Calculated properties

| Formula | Symmetry | Theory | Remark | Alloy formation enthalpy from the I-42m parent compounds CsNa2SbSe4 and CsNa2SbS4 [meV atom⁻¹] |
|---|---|---|---|---|
| CsNa2SbSe2S2 | Fmm2 | DFT (LDA) | doubtful: it includes the strain energy of another functional's geometry | -2.022 |